First-principles data

Calculations on the Si interstitial in orthorhombic Sb2Se3 with DD-RSH-CAM yield a shortest Si–Se bond length, q = +4 of 2.23 angstrom, a shortest Si–Se bond length, q = +2 of 2.26 angstrom and a shortest Si–Se bond length, q = 0 of 2.31 angstrom.

With r2SCAN+rVV10, we obtain for the reaction Cu* + Ga(CH3)3(g) → [1 Ga in Cu's place, with 2 CH3 adsorbed]* + Cu(CH3)(g) at a top Cu atom (originally bonded to 1 O) on (111)-oriented Cu2O with a clean surface (surface unit cell of 1.24 nm²) (remark: not checked against measurements) a reaction energy for the conversion step of 0.20 eV.